First-principles data

PBEsol on HSE06 geometries run on monoclinic ZrO2 (P21/c), La on Zr's site next to Y on Zr's site, charge -1, spin 1/2, about C1 symmetry, nucleus: Zr with 7 O at 2.04 to 2.34 Å, 4.02 Å from the atom with the most spin (remark: this charge is never the stable one; the isotropic part is numerically unsure by about 3 MHz; the isotropic part lacks core polarization) finished: ⁹¹Zr Fermi contact term A_iso = -4.70 MHz
PBEsol on HSE06 geometries run on HfZrO4 (Pc), F on O's site next to F on O's site, polar orthorhombic phase, Hf and Zr in alternate (001) planes, charge -1, spin 1/2, on the O site with 1 Hf and 2 Zr at a mean 2.11 Å and the O site with 1 Hf and 2 Zr at a mean 2.11 Å, about C1 symmetry, nucleus: Zr with 5 O at 2.17 to 2.80 Å and 2 F at 2.20 to 2.32 Å, with the most spin (remark: hardly checked against measurements for such a metal; this charge is never the stable one; much of the isotropic part may be the PAW potential's error; the isotropic part is numerically unsure by about 3 MHz; the orbital term is left out, and may be large; the isotropic part lacks core polarization) finished: ⁹¹Zr Fermi contact term A_iso = -9.89 MHz